* CrRhPtPd in P4mm, +3% biaxial strain in the (100) plane: vdW-DF2 N(E) within ~0.4 eV of E$_F$ 1.036 states/eV per atom, maximum local spin moment 2.108 μB
* bismuth niobate (BiNbO$_4$) in C2/c: DFT (LDA) direction-averaged hole mass m$_h$ (harmonic mean) 0.714 m_0